| crystal | space group | system | theory | remark | result |
|---|---|---|---|---|---|
| one N atom on suspended graphene with a hexagonal hexavacancy whose 6 edge carbons are substituted with O | - | - | HSE06-D3(BJ) on r2SCAN+rVV10 geometries | r2SCAN+rVV10 missed the one such barrier measured; bonds of the sheet break open; only between two bound sites, not for getting free; leaving the opening costs more; partly strain, at r2SCAN+rVV10's lattice constant | activation barrier for migration from the landing site through the 2D layer 0.45 eV; barrier to pass through the sheet from its deepest site 1.47 eV |
| β-Si3N4(0001) with NH2 and NH coverages of 6.0 and 6.0 nm⁻² | - | band of the antisymmetric Si-N stretch of NH bonded to two Si (the higher in wavenumber of 2 such; one mode per cell) at the reacting site after the step N-H* + Si(nPr)Cl3 → N-Si(nPr)Cl2* + HCl, cell area 1.5 nm² | r2SCAN+rVV10 | the product may have lower forms | ⟨d⟩ of the stretching bonds 1.698 Å; k∥ (Cartesian, interatomic, along the bond) 22.1 eV/Å²; relative contribution of the named vibration to the band 79 % |
| V_N–2H complex near the Al2O3/Al0.25Ga0.75N(0001) interface | - | 1.5 Å inside Al0.25Ga0.75N from interface 1, Al2O3/Al0.25Ga0.75N on the (0001) Ga face | HSE06 hybrid DFT | one site in one model; its depth differs with its charge; this method missed its lab check | E(+3/+1) − EV, with EV of Al0.25Ga0.75N 2.15 eV |
| (0001)-oriented hexagonal La2O3 with a hydroxylated surface (OH coverage: 10.0 nm⁻²) | - | band of the O-H stretch of hydrogen-bonded OH bonded to two La and Mo (one mode per cell) at the reacting site after the step O-H* + MoO2Cl2 → O-MoO2Cl* + HCl, cell area 1.2 nm² | DFT (PBEsol) | not checked against measurements; one of several forms of this termination; the product may have lower forms; rough, from few k-points | IR intensity per cell summed over both in-plane directions 1300 km/mol |
| quartz-type germanium dioxide | - | interstitial vanadium diffusion, path: the lowest for long-range travel along one line, charge +2 | HSE06 hybrid DFT | a rival form or path lies close; not checked against measurements | volume of migration, defined as +∂Em/∂p 2.9 Å³ |
| α-cristobalite SiO2(101) with 4.9 Q³ silanols/nm² | - | surface O atom (bonded to H and Si, and to Al of the adsorbate; donating an H bond to O; 0.1 Å below the adsorbate-free surface's top heavy atom) beside the adsorbed product of the step O-AlMe2* + N2H4 → O-AlMe(NHNH2)* + CH4 (earlier: AlMe3 monomer binds at O-H and loses Me as CH4), adsorbed at an areal density of 0.61/nm² | r2SCAN ΔSCF on r2SCAN+rVV10 geometries | its lab check passed, but had no case like this; the product may have lower forms | EB(O 1s) (adsorbate-free surface E_vac = 0, calibrated to one experimental line) 539.42 eV; O 1s BE shift from the substrate signal 1.45 eV; initial-state contribution to the O 1s core-level shift relative to the substrate peak 1.32 eV; core-hole screening contribution to the O 1s BE shift relative to the substrate signal 0.13 eV |
| zirconium carbide (ZrC) | Fm-3m, #225 | under (110)[1-10] shear, all other stress components relaxed | r2SCAN meta-GGA | - | strain energy at 1.4% shear strain 1.4 meV per atom; strain energy at 3.5% shear strain 9.0 meV per atom; strain energy at 7% shear strain 35.4 meV per atom; strain energy at 10.5% shear strain 77.9 meV per atom |
| 2H-MoTe2:Si (P63/mmc, [Si] = 5.4×10²⁰ cm⁻³, 2.08% of Te sites) | - | layered crystal in bulk form, neutral dopant superlattice, r2SCAN+rVV10 cell parameters of the undoped host, SOC excluded | HSE06 on r2SCAN+rVV10 geometries | not checked against measurements | Ec(K) − E_CBM in the undoped host 0.176 eV; shift on doping of the K conduction valley relative to the conduction band minimum -0.008 eV; undoped-host depth of the valence-band extremum at K below the valence-band edge 0.052 eV; doping-induced change in the depth of the K valence valley below the VBM 0.011 eV |
| amorphous In-Ga oxide (In:Ga = 2:1) | - | O atom (bonded to 3 In and 1 Ga at 1.87 to 2.31 Å), defect-free, quenched sample 3 | LAK on r2SCAN geometries | such values missed their lab check; a learned potential made the glass; the sign means little, as η is near 1 | ¹⁷O C_Q 2.72 MHz |
| 3C-SiC | F-43m | Al on Si's site next to a vacancy of Si, in the lowest form on its migration path | r2SCAN meta-GGA | the pair may not be bound; not checked against measurements | relaxation volume ΔV_rel of the -1 charge state, Fermi energy at the valence band edge -5.7 Å³; charge-state -1 relaxation volume, Fermi level pinned to the conduction band edge -5.3 Å³ |
| initially bare Co(0001), after adsorbing 6.3 Cl per nm² | - | 0.63 nm² cell | rev-vdW-DF2//r2SCAN+rVV10 | r2SCAN+rVV10 missed its lab check on level shifts | work function (WF) 5.29 eV; ΔWF vs. unmodified surface 0.06 eV |
| Re on Hf's site in amorphous Hf41Si11N48 | - | mean over sites | PBEsol on r2SCAN geometries | not checked against measurements; a learned potential made the glass; some hops don't start from their lowest state; sites were chosen for an easy hop of the host's atom | binding energy with an adjacent hafnium vacancy, positive when binding is favorable -0.49 eV |
| MoO2Cl2* → MoO2Cl* + Cl* on Si-terminated Mo3Si(110) with 7.4 Cl nm⁻² preadsorbed | - | surface cell area 1.35 nm² | rev-vdW-DF2 | this method missed its lab check on clean surfaces' barriers; the barrier may be too high, as the path starts above the reactants' lowest state; the layer rearranges into a higher form than its reference, and a lower one may exist; the saddle is mainly another motion than the bond's breaking | TS energy vs. gas-phase reactant 0.55 eV; difference in gas-referenced transition-state energy between the covered and clean surfaces (covered − clean) 3.22 eV |
| amorphous gallium zinc oxide with an atomic Ga:Zn ratio of 1:2 | - | O atom (bonded to 1 Ga and 2 Zn at 1.81 to 1.93 Å), quenched sample no. 5, free of defects | LAK on r2SCAN geometries | such values missed their lab check; a learned potential made the glass | ¹⁷O C_Q 3.76 MHz |
| one V atom on free-standing monolayer GaS with one S vacancy in the upper face | - | where it lands from below | r2SCAN+rVV10 | - | Bader partial charge of vanadium 1.24 e; local magnetic moment on the V atom from Hirshfeld partitioning 2.75 μ_B; total spin magnetic moment 3 μ_B; minimum V–S distance 2.35 Å; minimum V–Ga distance 2.75 Å |
| substitutional zinc (Zn_Hf) near the interface in an amorphous HfO2-on-In3GaZn2O8 stack, both layers amorphous | - | 2.0 Å from interface 1 in a-HfO2, coordinated by 8 O | r2SCAN meta-GGA | one site in one model; shallow levels aren't counted; includes a wider rearrangement of the stack | thermodynamically stable charge state with EF at the valence band maximum of amorphous In3GaZn2O8 2 e; charge state of lowest formation energy at the conduction band minimum of amorphous In3GaZn2O8 -2 e |
| titanium dioxide (TiO2) | P42/mnm, #136 | rutile-type, tension parallel to [001] (other stress components fully relaxed) | r2SCAN meta-GGA | past the first instability in r2SCAN | true stress at 45% elongation 50.4 GPa |
| β-gallium oxide | - | K-on-Ga substitution, charge +1, spin 3/2, on the Ga site with 4 O at a mean 1.84 Å, about C1 symmetry, nucleus: K with 6 O at 2.22 to 3.22 Å, part of the defect, 2.22 Å from the atom with the most spin | DD-PBE0 on HSE06 geometries | a lower, rearranged state exists; the isotropic part lacks core polarization | isotropic ³⁹K hyperfine coupling a 9.36 MHz; anisotropic ³⁹K hyperfine constant b (A∥ = a + 2b) 2.05 MHz |
| polar Pca2₁ phase of Hf0.5Zr0.5O2 with 3.12 cat.% Sr and compensating vacancies on 1.56% of O sites | - | (001) film, +2% biaxial strain, Zr16Hf15SrO63 SQS cell, homogeneous polarization switching via the tetragonal phase | DFT-LDA | the same calculation in r2SCAN+rVV10 missed its lab check; the tetragonal structure is no minimum here, so the path may pass by others; real films switch at far lower fields | ideal coercive field from the steepest point of the switching energy profile, forward 11.1 MV/cm; Ec (intrinsic, max. path slope, backward) 8.1 MV/cm |
| amorphous gallium zinc oxide with an atomic Ga:Zn ratio of 1:5 | - | O atom (neighbours Zn at 1.91 Å (which has 4 O), Zn at 1.99 Å (4 O), Zn at 2.02 Å (5 O), Zn at 2.03 Å (4 O); 3.3 Å from the defect) at an O vacancy (charge 0; the missing O was bonded to 2 Ga and 1 Zn; nearest metals Ga at 1.3 Å, Ga at 1.5 Å, Zn at 2.6 Å, Zn at 3.1 Å and Zn at 3.1 Å), spectrum broadened by 1 eV, photon energies calibrated using the experimental ZnO peak | r2SCAN with half a core hole | such values missed their lab check; a learned potential made the glass | X-ray absorption onset E_onset at the O K edge (0.25 Mb criterion) 532.27 eV; center of gravity of the O K-edge absorption from 528 to 548 eV 538.92 eV; location of the 1st of 2 maxima in the O K-edge absorption cross-section 535.2 eV; position of the 2nd of 2 oxygen K-edge absorption peaks 545.5 eV |
| the reaction Ni(CH2CHCH2)2* → Ni(CH2CHCH2)(CH2CHCH)* + H* on Si-terminated NiSi2(111) precovered with 2.6 N(CH3)2 per nm² | - | 1.15 nm² cell | harmonic transition-state theory on rev-vdW-DF2 | this method missed its lab check on clean surfaces' barriers; may be too fast, as any rise to the separated fragments isn't counted | log10(kf/s⁻¹) at 200 °C 0.9; log10(kf/s⁻¹) at 300 °C 3.0; log10(kf/s⁻¹) at 400 °C 4.5; log10 of the reactive sticking probability at 300 °C, assuming no blocking by the layer 0.0 |
| In-Ga-Zn oxide (amorphous, 3:2:1 metal atomic ratio) | - | O atom (bonded to 2 In, 1 Ga and 1 Zn; 3.27 Å from the defect) at an O vacancy holding two H (charge +2; as one H on metal and a hydroxyl; the missing O was bonded to 2 In and 2 Ga; nearest metals Ga at 1.7 Å, In at 2.3 Å, In at 2.4 Å, Ga at 2.6 Å and In at 3.5 Å) | LAK on r2SCAN geometries | such values missed their lab check; a learned potential made the glass; the sign means little, as η is near 1 | ¹⁷O C_Q 2.13 MHz |
| adsorbed OH on Mo(321) with preadsorbed CO at 9.0 per nm² | - | surface cell area 1.11 nm² | rev-vdW-DF2 | the layer has a lower arrangement that the search missed; the search may have missed a lower arrangement of the layer | adsorbate net charge from Bader charge analysis -0.56 e; ΔΦ_ads -0.23 eV; largest harmonic frequency of the adsorbed species 3566 cm^-1 |
| free monolayer of h-BN | - | one impact of a neutral 25 eV Xe atom, incident along the normal, aimed at a point 0.1 Å from the highest B atom, on a line that passes 0.10 Å from B at the top and 1.38 Å from N at the top, slab at 0 K, at the moment of the greatest force on the projectile | r2SCAN+rVV10 on r2SCAN geometries | not checked against measurements; one trajectory, not a mean | relative potential energy (reference: substrate at rest, projectile far from the surface) 8.25 eV |
| regular Si atom (as a self-trapping site) near the interface of HfO2/SiO2 on Si(001) | - | 2.5 Å from the lower Si(001) interface (interface 4) into the amorphous SiO2, bonded to 4 O atoms | HISS | one site in one model; shallow levels aren't counted | equilibrium charge state for any Fermi level position in the Si gap 0.00 e |
| Ta4N5 | I4/m | dissolved Nb, rich limits set by the pure elements or spontaneous vacancies, ignoring other compounds | PBEsol on r2SCAN geometries | not checked against measurements | equilibrium activation energy for diffusion by the interstitial mechanism, relative to its most stable site (Ta-rich limit) 5.66 eV; equilibrium activation energy for diffusion by the interstitial mechanism, relative to its most stable site (N-rich limit) 8.50 eV |
| amorphous In-Zn oxide (In:Zn = 1:2) | - | Zn atom (bonded to 5 O at 2.01 to 2.22 Å), defect-free, quenched sample 5 | r2SCAN with semicore states | such values missed their lab check; a learned potential made the glass | nuclear quadrupole coupling constant C_Q of ⁶⁷Zn 25.4 MHz |
| amorphous Al2O3 film with Mo(110) top and bottom electrodes and 6.2 × 10¹⁴ cm⁻² of extra oxygen | - | Al atom (bonded to 5 O at 1.79 to 2.01 Å and 1 Cl at 2.49 Å; bonded to the added Cl; 3.5 Å into the amorphous Al2O3 from the electrode's outer plane) at interstitial Cl (2.2 Å into the amorphous Al2O3 from the electrode's outer plane) in a stack | r2SCAN meta-GGA | one small model of the interface; the stack has a lower, rebuilt form; includes a wider rearrangement of the stack | net atomic charge of Al from Bader analysis of the ground state 2.59 e; increase in electron population on the core-hole atom from states within about 1 eV of the Fermi energy 0.05 |
| Ru(0001) with 0.25 ML of O in hcp hollows, (2×2) | - | band of the C-H stretch of CH2 bonded to C and two Ru (the lower in wavenumber of 2 such; one mode per cell) at the reacting site after the step ZnEt2 → ZnEt* + Et*, cell area 1.0 nm² | rev-vdW-DF2 | not checked against measurements; the product may have lower forms | infrared intensity I⊥ (per cell, field perpendicular to the surface plane) 2.2 km/mol |
| In-Ga-Zn oxide (amorphous, 1:3:2 metal atomic ratio) | - | O atom (bonded to 1 In and 2 Ga; 3.38 Å from the defect) at an O vacancy (charge +2; the missing O was bonded to 2 Ga; nearest metals Ga at 1.6 Å, Ga at 2.7 Å, Zn at 2.8 Å, Ga at 3.1 Å and In at 3.5 Å) | HSE06 on r2SCAN geometries | such values missed their lab check; a learned potential made the glass; includes a lasting rearrangement of the glass | ¹⁷O C_Q 5.74 MHz |
| OH-terminated m-HfO2(001) (7.6 bridging OH nm⁻²) | - | surface Hf atom (bonded to 6 O, and to O of the adsorbate; 1.1 Å below the adsorbate-free surface's top heavy atom) beside intact adsorbed H2O2, adsorbed at an areal density of 0.95/nm² | HSE06 ΔSCF on r2SCAN+rVV10 geometries | its lab check passed, but had no case like this; its calibration, in a metal, may not carry over; less sure for a transition metal in a compound | EB(Hf 4f7/2) (adsorbate-free surface E_vac = 0, calibrated to one experimental line) 21.40 eV |
| wurtzite GaN | P63mc | B on Ga's site next to interstitial Be, in its lowest form at each charge | r2SCAN meta-GGA | not checked against measurements | relaxation volume ΔV_rel of the +2 charge state, Fermi energy at the valence band edge -1.2 Å³; charge-state +2 relaxation volume, Fermi level pinned to the conduction band edge 10.2 Å³; ∂E^f/∂ε_biax, (001) plane, tensile ε > 0, q = +2, EF = VBM -69 meV/%; minimum ∂E_form/∂ε over orientations, uniaxial tension along [100] with lateral relaxation, charge state +2, Fermi level at Ev -51 meV/%; upper limit over orientations of the formation energy vs. tensile strain slope, uniaxial stress along [100], charge +2, Fermi energy at the valence band edge 32 meV/% |